According to TASK on r2SCAN geometries, Na-doped ZnTe (F-43m, 5.6×10²⁰ cm⁻³, 3.12% of Zn sites substituted) (periodically repeated neutral impurity, at the pure host's r2SCAN+rVV10 lattice constants, SOC not included) (remark: the same calculation in HSE06 missed its lab check) has a computed bandgap shift upon doping, measured between the host-like band edges of -0.024 eV. At the PBEsol ΔSCF on HSE06 geometries level, a Ga atom (bonded to 1 H at 1.88 Å and 4 N at 1.97 to 2.02 Å; bonded to the added H; 3.9 Å into the Al0.25Ga0.75N from the interface at the N face (000-1) of Al0.25Ga0.75N) at interstitial H (charge -1; 4.5 Å into the Al0.25Ga0.75N from the interface at the N face (000-1) of Al0.25Ga0.75N) in a stack of SiO₂/Al₀.₂₅Ga₀.₇₅N stack with interfaces on the polar Al₀.₂₅Ga₀.₇₅N faces (remark: atoms' shifts narrowly missed their lab check; one small model of the interface) shows a Ga 2p core-level shift relative to the same atom in the defect-free structure of -0.65 eV, a Ga 2p chemical shift due to initial-state effects, relative to the same atom in the defect-free system of -0.67 eV and a Ga 2p chemical shift due to final-state effects, relative to the same atom in the defect-free system of 0.02 eV. At the hybrid DFT (HSE06) level, an interstitial F defect in the near-interface region of model 2 of the SiO₂/Si(001) stack (1.3 Å on the Si side of interface 1, coordinated by 2 Si at charge +1 and by 1 Si at charge -1) (remark: one site in one model; includes a wider rearrangement of the stack; its rebonding leaves an atom further out short of a bond; the defect moves or rebonds away from this site; its depth differs with its charge; this method missed its lab check; includes rebonding) shows a 1D configuration coordinate offset ΔQ, charge states +1/-1 of 19.6 amu^½ Å. According to HSE06 on r2SCAN geometries, interstitial As at the perfect 60° dislocation in Si in No. 227 (Burgers vector 1/2⟨110⟩, line along ⟨110⟩, glide plane (111), core structure: glide set, with a 5/7 ring and its core atoms paired along the line, one defect per 15.4 Å of line) (remark: the same calculation in r2SCAN missed its lab check) has an E_b to the dislocation (E_b > 0 attractive), E_F − E_VBM = 0.23 eV of 2.72 eV and an E_b to the dislocation (E_b > 0 attractive), E_F − E_VBM = 0.73 eV of 2.83 eV. According to r2SCAN+rVV10, the reaction Si-CH3 + H2S → Si-SH + CH4 of one molecule with one Si-CH3 bond in organosilicate glass (SiCOH) with one methyl group to each Si (modelled as Si22C22O33H66) (at one 1.84 Å bond picked as typical, with the attacked Si bonded to O at 1.63, O at 1.63, O at 1.63 and C at 1.84 Å, and the leaving C to 3 H and 1 Si at angles of 111°, 111° and 111° to the bond, in the product) (remark: the glass is a bond-switching model) has a net Bader charge of the silicon atom under attack of 3.14 e and a Bader charge q of the S from the incoming molecule of -0.70 e. At the optB88-vdW//rev-vdW-DF2 level, the reaction HfNCl3* → HfCl3* + N* on Hf/N-terminated HfN(100) (remark: this method puts whole depositions too far uphill) shows a ΔE of reaction with adsorbates at infinite separation of 2.85 eV. At the rev-vdW-DF2 level, the band of the rock of NH2 bonded to Si (mixed with the Si-N stretch of NH2 bonded to Si; the higher in wavenumber of 2 such; 4 modes per cell) at the reacting site after the step N-H* + MoF6 → N-MoF5* + HF on β-Si3N4(0001) with 6.0 NH2 and 6.0 NH per nm² (1.5 nm² cell) (remark: such values missed their lab check in r2SCAN+rVV10; other bonds also changed, which the equation doesn't show; the product may have lower forms) shows an intensity-weighted band center in the harmonic approximation of 879 1/cm. At the DFT (PBEsol) level, the band of the umbrella of CH3 bonded to Si (2 modes per cell) at the reacting site before the step O-H* + SiMe3(NMe2) → O-SiMe3* + HNMe2 on TMS-functionalized SiO₂(101) (α-cristobalite, 2.4 OTMS and 2.4 OH per nm²) (slab model with a cell area of 1.6 nm²) (remark: not checked against measurements; one of several forms of this termination) shows a per-cell infrared absorption intensity for light polarized normal to the surface of 2.2 km/mol. According to rev-vdW-DF2//r2SCAN+rVV10, acetic acid adsorbed on hydroxylated monoclinic ZrO2(-111), with 2.3 terminal OH, 2.3 bridging OH and 2.3 H2O per nm² (coverage 0.75 per nm², reacted: split into C2H3O2 (on Zr) and H (on O), 1 O-H bond opened) (remark: not checked against measurements; other products may be lower) has a reactive chemisorption energy, gas-phase reference (negative = exothermic) of -1.53 eV. At the hybrid DFT (HSE06) level, the oxygen-vacancy–hydrogen complex near the interface of Al₂O₃-capped cation-terminated In₀.₅Ga₀.₅As(001) (0.1 Å beneath interface 1 in In₀.₅Ga₀.₅As, upper cation-terminated (001) In₀.₅Ga₀.₅As–Al₂O₃ interface) (remark: one site in one model; the passivant doesn't stay bonded at the defect) shows a total spin magnetic moment (q = 0) of 1 Bohr magnetons, a nearest-neighbor distance of the H atom, to O, charge state 0 of 0.974 Å, an intrinsic atomic orbital charge, H atom, q = 0 of 0.36 e and a peak single-atom spin from Hirshfeld population analysis, on In, in the 0 charge state of 0.36 Bohr magnetons. According to transition-state theory with Eckart tunneling on PW6B95-D3(BJ)//ωB97X-D3(BJ), gas-phase ligand exchange between InF₃ and SiCl(CH₃)₃ to form InClF₂ and SiF(CH₃)₃ (remark: not checked against measurements; overstated, as the saddle lies below the reactants) has a log₁₀ of the second-order rate constant (cm³ molecule⁻¹ s⁻¹) in the infinite-pressure limit at 100 °C of -9.7, a log₁₀ of the second-order rate constant (cm³ molecule⁻¹ s⁻¹) in the infinite-pressure limit at 200 °C of -10.3, a log₁₀ of the second-order rate constant (cm³ molecule⁻¹ s⁻¹) in the infinite-pressure limit at 300 °C of -11.0 and a log₁₀ of the second-order rate constant (cm³ molecule⁻¹ s⁻¹) in the infinite-pressure limit at 400 °C of -11.5. At the HSE06 on r2SCAN geometries level, an O atom (bonded to 1 In and 2 Ga; 2.42 Å from the defect) at interstitial H (charge -1; as H on metal; nearest metals Ga at 1.7 Å, Ga at 1.8 Å, Ga at 2.7 Å, Ga at 2.9 Å and Zn at 3.2 Å) in amorphous In-Ga-Zn-O (In:Ga:Zn = 1:4:1) (remark: such values missed their lab check; a learned potential made the glass; usually not the lowest form at this charge) shows a ¹⁷O C_Q of 4.05 MHz. According to TASK on r2SCAN+rVV10 geometries, ferroelectric orthorhombic (Pca2_1) Hf₀.₅Zr₀.₅O₂(111) sandwiched between short-circuited Pt(111) electrodes (6 cation planes thick, ordered alloy, fcc Pt strained to fit the film, abrupt single-domain model, polarization counted from cubic fluorite, with 1/2 O removed and 1/2 N added for each outermost cation at its top interface, at the bottom electrode) (remark: the same calculation in r2SCAN+rVV10 missed its lab check; an electrode reconstructed; includes any change in the interface's bonding) has a ΔΦ_B for electrons (P away from electrode − P toward electrode) of 0.08 eV. According to optB88-vdW//rev-vdW-DF2, *CH₂CHCH → *CHCHCH + *H over Pt(111) (remark: the same calculation in rev-vdW-DF2 missed its lab check) has an activation energy from the adsorbed reactant of 0.92 eV. According to optB88-vdW//rev-vdW-DF2, HfI₄* + SiI₃* → HfI₃* + SiI₄* over Si-terminated HfSi(210), with the axes ordered b < c < a (remark: the same calculation in rev-vdW-DF2 missed its lab check; an adsorbate has partly split; close to its periodic image, so may depend on the cell's size; the barrier may be too low, as DFT didn't follow the whole path; a much lower path may exist) has a transition-state energy relative to the separately adsorbed reactants of 1.36 eV. At the DFT (r2SCAN) level, Br trapped at a vacancy of Co in CoSi in No. 198 (Br coordinated by 7 Si and 6 Co) shows a q_Bader(Br) of -0.77 e and a bromine atomic volume V from Bader partitioning of 15.9 Å3. At the DFT (r2SCAN) level, an O atom (bonded to 1 In and 2 Zn; 3.85 Å from the defect) at an O vacancy holding one H (charge +1; as H on metal; the missing O was bonded to 1 In and 2 Zn; nearest metals Zn at 1.7 Å, Zn at 1.9 Å, In at 2.2 Å, Zn at 3.3 Å and Zn at 3.5 Å) in amorphous oxide of In and Zn in the atomic ratio 1:1 (remark: not checked against measurements; a learned potential made the glass; without the cell's charged background, about 0.2 eV higher per unit of positive charge; with the core hole its sign may differ) shows an O 1s binding energy shift without final-state effects, relative to the O average in the defect-free film of -0.14 eV and an initial-state contribution to the O 1s binding energy shift, referenced to the same atom with no defect present of 0.00 eV. At the hybrid DFT (HSE06) level, Sb_Y in bixbyite Y₂O₃ (at the Y site with 6 O neighbors (average distance 2.28 Å), spin moment 0 μB in the +2 charge state and 1 μB in the +1 charge state) (remark: one charge is never the lowest (negative U); from an extrapolated curve; such barriers missed their lab check, and real ones can be far lower) shows a height of the crossing point above the initial-state minimum in the configuration coordinate diagram, electron capture at q = +2 of 0.20 eV. At the DFT (r2SCAN) level, H segregated at the Σ3 (111)[1-10] symmetric tilt grain boundary in fcc Al (lowest-energy site, one solute atom per 0.83 nm²) shows a distance from the H solute to the nearest Al atom of 1.81 Å, a Bader charge on the H solute atom of -1.20 e and a hydrogen solute atomic volume from Voronoi analysis of 9.2 Å3. According to DFT (PBEsol), antipolar orthorhombic (Pbca) Hf0.5Zr0.5O2 with Eu on 6.25% of the cation sites and compensating vacancies on 1.56% of the O sites (stress-free, one quasi-random Hf15Zr15Eu2O63 cell) (remark: not checked against measurements) has an energy difference from the polar Pca2_1 phase, E − E(Pca2_1) of -9.3 meV per formula unit. At the optB88-vdW//rev-vdW-DF2 level, AlH2(N(CH3)3) adsorbed on Al/Cu-terminated η2-CuAl(001) (axes b < c < a) (remark: the same calculation in rev-vdW-DF2 missed its lab check) shows a formation energy taking Al(s), CH₄(g), NH₃(g) and H₂(g) as the reference states of 0.68 eV. At the r2SCAN ΔSCF on r2SCAN+rVV10 geometries level, a Si atom (in SiH3; bonded to 3 H, and to O of the surface) of the adsorbed product of the step O-H* + SiH3(NiPr2) → O-SiH3* + HNiPr2 on hydroxylated (-111) facet of m-HfO₂ bearing 2.3 terminal and 2.3 bridging OH groups plus 2.3 adsorbed H₂O per nm² (areal coverage of 0.76 per square nanometer) (remark: its lab check passed, but had no case like this; the product may have lower forms) shows a Si 2p3/2 BE (vs. E_vac of the adsorbate-free surface, one-point calibration to experiment) of 106.11 eV. At the rev-vdW-DF2//r2SCAN+rVV10 level, the etch step (*C)3Si(OH) + H2O(g) → (*C)2Si(OH)2 + *CH (H2O breaking the Si-C back bond) on 4H-SiC(0001) with a monolayer of H (one on each outermost Si atom) (lateral cell size: 0.98 nm²) (remark: not checked against measurements; on the hexagonally stacked one of this polytype's two terraces) shows an adsorption energy ΔE_ads of the unreacted species (more negative = more strongly bound) of -0.36 eV and an energy of reaction (infinitely separated reactants to product) of 1.42 eV. According to DD-r2SCAN, Co_Ti in anatase (TiO₂) (spin magnetic moments of 3 and 4 μB in charge states 0 and -1, respectively, metastable in charge state 0) (remark: the same atoms are lower as another defect; a lower electronic state was found; the host also self-traps holes; from an extrapolated curve; such barriers missed their lab check, and real ones can be far lower) has a classical hole-capture energy barrier from the crossing of the configuration-coordinate curves, initial charge -1 of 0.00 eV. At the PBEsol on HSE06 geometries level, P on Si's site next to Y on Hf's site in HfSiO4 in I41/amd (charge +1, spin 1/2, about Cs symmetry, nucleus: P with 4 O at 1.53 to 1.54 Å, part of the defect, 5.28 Å from the atom with the most spin) shows a spin density integrated over the atom's Voronoi cell of 0.000 electrons. At the optB88-vdW//rev-vdW-DF2 level, IrCp(CO)2 adsorbed on Ir(111) precovered with 3.7 NH per nm² (1.61 nm² cell) (remark: the same calculation in rev-vdW-DF2 missed its lab check on clean surfaces; an adsorbate's ring lies on the surface, and has nearly left its metal; the layer has a lower arrangement that the search missed; the search may have missed a lower arrangement of the layer) shows a chemisorption or physisorption energy (negative if bound) of -2.84 eV and an adsorption energy penalty vs. the clean surface (positive = weaker binding) of 0.61 eV. According to ωB97M-V/C-PCM//B3LYP-D4, the attack of HF₂⁻, accompanied by NH₄⁺, that cleaves the Zr–O bond of Zr(OH)₃-OZr(OH)₃ (a molecular model of ZrO₂) in water (microsolvated by 3 additional H2O, c(preassociated etchant) = 1 mol/L, entering ligand first adds to the metal center) (remark: this method missed its lab check; includes the metal's uptake of water; the metal may hold too few waters; forms with a further bridge, which can be much lower, were left out) has a ΔG(separated reactants → product complex) at 25 °C of -185.2 kJ/mol. At the harmonic transition-state theory on optB88-vdW//rev-vdW-DF2 level, the reaction Ni(tmeda)Cl2* → Ni(CH3N(CH2)CH2CH2N(CH3)CH3)Cl2* + H* on Al/Ni-terminated NiAl(110) precovered with 7.3 CH3 per nm² (1.64 nm² cell, tmeda: tetramethylethylenediamine) (remark: the same calculation in rev-vdW-DF2 missed its lab check on clean surfaces' barriers; any barrier to entering the layer is left out; may be too fast, as any rise to the separated fragments isn't counted; further bonds break past the saddle) shows a log10 γ (reaction probability per gas-phase collision with the surface, no blocking by the layer, 300 °C) of -3.3. According to LAK on r2SCAN geometries, an In atom (with a share of the trapped electrons; neighbours O at 2.19, 2.21, 2.24 and 2.36 Å; H at 2.32 Å; nearest metal In at 2.88 Å; 2.06 Å from the defect) at an O vacancy holding one H (charge -1; as H on metal; the missing O was bonded to 2 In and 1 Zn; nearest metals Zn at 1.9 Å, In at 2.1 Å, In at 2.2 Å, Zn at 2.6 Å and Zn at 2.9 Å) in amorphous oxide of In and Zn in the atomic ratio 1:3 (remark: such values missed their lab check, which had only other elements; a learned potential made the glass; it may ionize in a larger cell; metals trap two of the electrons, and in HSE06 such forms are almost never as stable as charge +1) has a ¹¹⁵In C_Q of 239 MHz and an asymmetry η_Q of the quadrupole coupling tensor of 0.34. At the hybrid DFT (HSE06) level, the W_In–Mg_Zn pair in InGaZnO₄ in No. 10 (Ga and Zn ordered in rows, charge +1, spin 1, on the In site with 6 O at a mean 2.19 Å, about C1 symmetry, nucleus: W with 6 O at 2.02 to 2.12 Å, part of the defect and with the most spin) (remark: transition-metal guests' couplings missed their lab check; sensitive to the k-mesh; much of the isotropic part may be the PAW potential's error; the PAW potential made test molecules' isotropic parts too large; rough, as it's sensitive to the k-mesh; the orbital term is left out, and may be large; the isotropic part lacks core polarization; in a test radical the isotropic part was over 25% off the all-electron value) shows a ¹⁸³W Fermi contact coupling a_iso of -112 MHz. According to DFT (r2SCAN), Ir on Dy's site in Dy2O3 in Ia-3 (on the 8a site with 6 O neighbours at a mean 2.28 Å) (remark: this charge state isn't settled) has a nearest-neighbour distance d_NN of Ir (neighbour: O), charge +3 of 1.97 Å, an Ir dopant offset from the lattice site at q = +3 of 0.00 Å, a nearest-neighbour distance d_NN of Ir (neighbour: O), charge +1 of 2.07 Å, an Ir dopant offset from the lattice site at q = +1 of 0.00 Å, a nearest-neighbour distance d_NN of Ir (neighbour: O), charge -3 of 2.01 Å and an Ir dopant offset from the lattice site at q = -3 of 1.30 Å. At the RPBE level, Mn at the Ta-terminated Cu(111)/B1-TaN(111) coincidence interface (one solute per 0.72 nm² of interface, lattice-matched at 13:9 surface cells with a 13.9° twist, mismatch strain of -2.3% and -2.3% taken up by TaN) (remark: the same calculation in r2SCAN missed its lab check; an idealized interface, with no sites tried inside the TaN; the partner has distorted; the conductor would break within itself first) shows a Rice-Wang change in work of separation per solute atom, solute on the Cu fracture surface (negative if embrittling) of 0.16 eV.